Calculated properties

Crystal & Case & Theory & Remark & Result \\
\hline
amorphous In-Ga-Zn oxide (In:Ga:Zn = 2:1:2) & O atom (bonded to 3 In and 1 Zn; 2.90 Å from the defect) at an O vacancy (charge +2; the missing O was bonded to 3 In and 1 Zn; nearest metals In at 2.1 Å, Zn at 2.1 Å, In at 2.3 Å, In at 2.7 Å and In at 3.3 Å) & LAK on r²SCAN geometries & such values missed their lab check; a learned potential made the glass & C_Q(¹⁷O) -3.76 MHz \\
amorphous InGaZnO$_4$ generated with a cooling rate of 3 K/ps & O atom (bonded to 3 In and 1 Ga; 3.85 Å from the defect) at interstitial H (charge +1; as a hydroxyl; nearest metals Ga at 2.3 Å, Ga at 2.4 Å, In at 2.6 Å, Ga at 3.0 Å and Ga at 3.0 Å) & HSE06 on r²SCAN geometries & such values missed their lab check; a learned potential made the glass & C_Q(¹⁷O) 4.43 MHz \\
amorphous multicomponent oxide with In, Ga and Zn cations in a mole ratio of 2:2:1 & O atom (bonded to 1 In and 2 Ga at 1.83 to 2.12 Å), pristine, quenched model 7 & r²SCAN & such values missed their lab check; a learned potential made the glass & C_Q(¹⁷O) 4.55 MHz; EFG asymmetry parameter η 0.30 \\
amorphous multicomponent oxide with In, Ga and Zn cations in a mole ratio of 10:1:1 & O atom (bonded to 3 In and 1 Zn; 3.07 Å from the defect) at an O vacancy (charge +2; the missing O was bonded to 3 In and 1 Zn; nearest metals Zn at 2.3 Å, In at 2.3 Å, In at 2.4 Å, In at 2.7 Å and Zn at 3.1 Å) & r²SCAN & such values missed their lab check; a learned potential made the glass & C_Q(¹⁷O) 1.36 MHz; EFG asymmetry parameter η 0.47 \\
amorphous In-Ga oxide (In:Ga = 1:1) & O atom (bonded to 1 In and 2 Ga; 3.80 Å from the defect) at an O vacancy holding one H (charge -1; as H on metal; the missing O was bonded to 3 In and 1 Ga; nearest metals In at 2.0 Å, Ga at 2.1 Å, In at 2.2 Å, In at 2.4 Å and Ga at 3.2 Å) & HSE06 on r²SCAN geometries & such values missed their lab check; a learned potential made the glass; it may ionize in a larger cell; metals trap two of the electrons, and in HSE06 such forms are almost never as stable as charge +1 & C_Q(¹⁷O) 5.31 MHz \\
amorphous multicomponent oxide with In, Ga and Zn cations in a mole ratio of 5:1:3 & O atom (bonded to 3 In and 1 Zn; 3.74 Å from the defect) at interstitial H (charge -1; as H on metal; nearest metals Zn at 1.7 Å, In at 2.0 Å, In at 3.0 Å, Zn at 3.1 Å and In at 3.5 Å) & r²SCAN & such values missed their lab check; a learned potential made the glass; usually not the lowest form at this charge & C_Q(¹⁷O) 1.00 MHz; EFG asymmetry parameter η 0.14 \\
amorphous multicomponent oxide with In, Ga and Zn cations in a mole ratio of 2:1:1 & O atom (bonded to 3 In; 3.68 Å from the defect) at an O vacancy (charge +2; the missing O was bonded to 2 In and 1 Zn; nearest metals In at 2.2 Å, Zn at 2.4 Å, In at 2.4 Å, In at 3.1 Å and Zn at 3.2 Å) & r²SCAN & such values missed their lab check; a learned potential made the glass & C_Q(¹⁷O) 5.62 MHz; EFG asymmetry parameter η 0.64 \\
amorphous multicomponent oxide with In, Ga and Zn cations in a mole ratio of 5:1:6 & O atom (bonded to 2 In and 1 Zn; 3.13 Å from the defect) at interstitial H (charge -1; as H on metal; nearest metals Zn at 1.6 Å, Zn at 1.7 Å, In at 2.7 Å, In at 3.4 Å and Ga at 3.6 Å) & HSE06 on r²SCAN geometries & such values missed their lab check; a learned potential made the glass; usually not the lowest form at this charge; includes a lasting rearrangement of the glass & C_Q(¹⁷O) 4.33 MHz \\
amorphous gallium-zinc oxide (5:1 Ga:Zn) & O atom (bonded to 3 Ga; 2.58 Å from the defect) at an O vacancy (charge 0; the missing O was bonded to 2 Ga and 1 Zn; nearest metals Ga at 1.6 Å, Ga at 1.8 Å, Zn at 2.5 Å, Ga at 3.0 Å and Ga at 3.3 Å) & HSE06 on r²SCAN geometries & such values missed their lab check; a learned potential made the glass & C_Q(¹⁷O) 4.74 MHz \\
amorphous gallium-zinc oxide (1:2 Ga:Zn) & O atom (bonded to 1 Ga and 2 Zn; 3.78 Å from the defect) at an O vacancy (charge +2; the missing O was bonded to 1 Ga and 3 Zn; nearest metals Ga at 2.1 Å, Zn at 2.2 Å, Zn at 2.4 Å, Zn at 3.1 Å and Zn at 3.1 Å) & HSE06 on r²SCAN geometries & such values missed their lab check; a learned potential made the glass; the sign means little, as η is near 1 & C_Q(¹⁷O) -4.91 MHz \\
amorphous In-Ga oxide (In:Ga = 3:1) & O atom (bonded to 4 In; 3.68 Å from the defect) at an O vacancy (charge +2; the missing O was bonded to 3 In; nearest metals In at 2.2 Å, In at 2.3 Å, In at 2.3 Å, In at 3.6 Å and In at 3.6 Å) & LAK on r²SCAN geometries & such values missed their lab check; a learned potential made the glass; the sign means little, as η is near 1 & C_Q(¹⁷O) -3.51 MHz \\
amorphous multicomponent oxide with In, Ga and Zn cations in a mole ratio of 1:3:6 & O atom (bonded to 1 Ga and 3 Zn; 3.03 Å from the defect) at an O vacancy (charge +2; the missing O was bonded to 1 Ga and 3 Zn; nearest metals Zn at 2.0 Å, Zn at 2.5 Å, Zn at 2.7 Å, Ga at 2.8 Å and Ga at 3.1 Å) & r²SCAN & such values missed their lab check; a learned potential made the glass; includes a lasting rearrangement of the glass & C_Q(¹⁷O) 2.59 MHz; EFG asymmetry parameter η 0.81 \\
amorphous indium-zinc oxide (1:1 In:Zn) & O atom (bonded to 2 In and 2 Zn; to 3 In and 1 Zn without the defect; 2.25 Å from the defect) at an O vacancy holding two H (charge 0; as two H on metals; the missing O was bonded to 2 In and 1 Zn; nearest metals Zn at 1.9 Å, In at 2.0 Å, In at 2.1 Å, In at 3.1 Å and In at 3.4 Å) & HSE06 on r²SCAN geometries & such values missed their lab check; a learned potential made the glass; includes a lasting rearrangement of the glass & C_Q(¹⁷O) 2.94 MHz \\
amorphous multicomponent oxide with In, Ga and Zn cations in a mole ratio of 1:1:2 & O atom (bonded to 3 In and 1 Zn; 3.52 Å from the defect) at an O vacancy (charge +2; the missing O was bonded to 2 In and 2 Zn; nearest metals In at 2.0 Å, Zn at 2.4 Å, In at 2.5 Å, Zn at 3.2 Å and Zn at 3.3 Å) & HSE06 on r²SCAN geometries & such values missed their lab check; a learned potential made the glass; includes a lasting rearrangement of the glass & C_Q(¹⁷O) -2.60 MHz \\
amorphous multicomponent oxide with In, Ga and Zn cations in a mole ratio of 1:1:4 & O atom (bonded to 1 Ga and 2 Zn; 3.65 Å from the defect) at an O vacancy (charge +2; the missing O was bonded to 1 In and 3 Zn; nearest metals In at 1.6 Å, Zn at 2.5 Å, Zn at 2.5 Å, Zn at 2.7 Å and Ga at 3.0 Å) & LAK on r²SCAN geometries & such values missed their lab check; a learned potential made the glass & C_Q(¹⁷O) -4.31 MHz \\